DFT results

SrPd₅ in P6/mmm | r2SCAN+rVV10 | bulk modulus B: 128 GPa